Calculated properties

compound	space group	system	method	remark	calculated energy gap [eV]	expt.
NaLiZnPbSe4	Pc, no. 7	-	DD-r²SCANH	-	1.90	-
RhSn2	I4/mcm	-1% biaxial strain in the (001) plane	HSE06 hybrid DFT	-	0.00	unstrained RhSn2 (C16, I4/mcm): band gap = 0 eV (a metal, no gap)
Na2AcYS4	P2/m	-	HSE06 hybrid DFT	-	3.43	-
GaB3P3Sb	Cm, no. 8	-	HSE06 hybrid DFT	-	0.77	-
lanthanum scandium indium nitride (LaScInN3)	P2/m, no. 10	-	r2SCAN meta-GGA	-	0.68	-
magnesium cadmium zinc telluride (Mg2CdZn2Te5)	I-4m2, no. 119	-	PBE0-1/3+SOC	-	3.18	-
Y2InSe	R-3m	-	GGA-PBEsol	-	0.00	-
rutile tin dioxide	-	ε_biax = +3.6% in the (110) plane	HSE06 hybrid DFT	-	2.03	unstrained SnO2 (P42/mnm): band gap = 3.5 eV (approximate)
ruthenium diselenide (RuSe2)	Pnnm, no. 58	-	DFT-LDA	-	0.64	RuSe2 (Pa-3): optical gap = 1.0 eV (300 K, direct)
S	Cmcm	at 8 GPa	HSE06+D3	-	0.99	S (Fddd) at ambient pressure: band gap = 2.65 eV (298 K)
Sb4Te4I3Cl	Cm, no. 8	-	HSE06+D3(BJ)	-	1.06	-
AuCuGa2Se4	I-42m	-	HISS	-	0.97	-
La2ZnGa3Al4	P-4m2	-	HSE06 hybrid DFT	-	0.00	-
1T-hafnium diselenide	-	P = 1.5 GPa	rev-vdW-DF2	doubtful: two programs disagree under rev-vdW-DF2	0.26	HfSe2 (P-3m1): band gap = 1.13 eV (n-type)
intermetallic Ti3RuAg4	P4/mmm, no. 123	-	r2SCAN meta-GGA	-	0.00	-
In3Al2P4Sb	R3m, no. 160	-	HSE06 hybrid DFT	-	0.26	-
W4Mo3	R-3m	-	WC	-	0.00	-
cesium zinc fluoride (Cs2ZnF4)	I4/mmm, no. 139	-	B3PW91	-	7.11	-
intermetallic Ta4WNb	P4/mmm, no. 123	-	r2SCAN meta-GGA	-	0.00	-
intermetallic HfPd5Zn	P4/mmm, no. 123	using the NbPd5Zn cell parameters	HSE06 hybrid DFT	-	0.00	-
copper manganese zirconium selenide (Cu2MnZrSe4)	Amm2, no. 38	using the Cu2MnZrS4 cell parameters	HSE06 hybrid DFT	doubtful	2.07	-
intermetallic Ta2Ti5	I4/mmm, no. 139	-	r2SCAN meta-GGA	-	0.00	-
lanthanum nickel phosphide (La2Ni3P4)	P-4m2, no. 115	-	DFT-LDA	-	0.00	-
intermetallic Ca2AuBi	Fm-3m, no. 225	(001) biaxial strain, ε∥ = -2.25%, ε⊥ = 0	HSE06 hybrid DFT	-	0.00	-